CoLa₂Sb₃ [P6₃/mmc, No. 194]
functional: r2SCAN+rVV10
formation energy: -0.72 eV/atom

Sn₂Cu₂O₅ [P1̄, No. 2]
functional: r2SCAN+rVV10
formation energy: -1.40 eV/atom

Mg₃SbP [Pba2, No. 32]
functional: r2SCAN+rVV10
formation energy: -0.63 eV/atom

Ce2MnSe4 [P21]
functional: r²SCAN
formation energy: -1.80 eV/atom

GaLaCa₂S₅ [Pnma, No. 62]
functional: r²SCAN
formation energy: -2.01 eV/atom

AlB2-type manganese diboride [P6/mmm, No. 191]
functional: r²SCAN
formation energy: -0.34 eV/atom
experiment: formation enthalpy -94.14 kJ/mol (298 K)

Ba₅C₂F₂ [C2/m, No. 12]
functional: r²SCAN
formation energy: -1.42 eV/atom

Hf₂PNS [P2₁/m, No. 11]
functional: r2SCAN+rVV10
formation energy: -1.65 eV/atom

Sc₃AsSe₆ [P1̄, No. 2]
functional: r2SCAN+rVV10
formation energy: -1.51 eV/atom

CuSi3 [C2/m]
functional: r²SCAN
formation energy: 0.02 eV/atom

In₂Co₂Si₃ [P3̄m1, No. 164]
functional: r²SCAN
formation energy: -0.25 eV/atom

Au2(O2)F6 [C2221]
functional: r2SCAN+rVV10
formation energy: -0.91 eV/atom

Cu₄TbAg₄K₅F₃₂ [P4, No. 75]
functional: HSE
formation energy: -1.92 eV/atom

ZrCrCuS₄ [P4₁22, No. 91]
functional: r²SCAN
formation energy: -1.25 eV/atom

NbAgSrO₄ [Cmme, No. 67]
functional: r²SCAN
formation energy: -2.45 eV/atom

Co2NbTe6 [P63/mcm]
functional: r2SCAN+rVV10
formation energy: -0.15 eV/atom

Zn2V3O8 [P63mc]
functional: HSE
formation energy: -2.24 eV/atom

C₂N₂Se₂ [P2₁2₁2₁, No. 19]
functional: r2SCAN+rVV10
formation energy: 0.58 eV/atom

RuSi₂As₄ [Pbca, No. 61], no spin
functional: r2SCAN+rVV10
formation energy: -0.21 eV/atom

YAg3PdO4 [C2/m]
functional: r²SCAN
formation energy: -1.23 eV/atom

InScSe₃ [Cmc2₁, No. 36]
functional: r2SCAN+rVV10
formation energy: -1.30 eV/atom

Cs4NaPbNS3 [P1]
functional: r²SCAN
formation energy: -0.98 eV/atom

Fe₈O₁₅H₆ [C2, No. 5]
functional: r2SCAN+U+rVV10
formation energy: -1.48 eV/atom

CoNa₂O₃ [Cmc2₁, No. 36]
functional: r2SCAN+U
formation energy: -1.38 eV/atom

Ni₃CaSe₄ [R3̄m, No. 166]
functional: r²SCAN
formation energy: -0.64 eV/atom

BiAl₂Rh₂ [C2/m, No. 12]
functional: r2SCAN+rVV10
formation energy: -0.87 eV/atom

GaSrS₃ [C2, No. 5]
functional: r²SCAN
formation energy: -1.39 eV/atom

Co₅TeO₈ [R3̄m, No. 166]
functional: r2SCAN+U+rVV10
formation energy: -1.29 eV/atom

Fe15Ni17 [R-3m]
functional: GGA-PBEsol
formation energy: 0.03 eV/atom

BiCu4O3 [P2/c], no spin
functional: r2SCAN+rVV10
formation energy: -0.64 eV/atom

Ta₂Mg₃N₄ [R3̄m, No. 166]
functional: r²SCAN
formation energy: -1.13 eV/atom

W₂InYN₆ [C2/c, No. 15]
functional: r²SCAN
formation energy: -0.72 eV/atom